Calculated properties

[DFT-r2SCAN] Al3Ni2Si in P4/nmm, no. 129: density = 4.36 g/cm³, cohesive energy = 4.59 eV/atom, states at Fermi level = 0.354 per eV per atom
[DFT-r2SCAN] Mn3NPt antiperovskite, (310) facet: work function = 4.0 eV
[r2SCAN+U] MnO6SSr in P2_1, no. 4: calculated least direct gap = 1.35 eV
[DFT-r2SCAN] BaSbTe4Zn in P2/c, no. 13: energy of formation = -0.8 eV/atom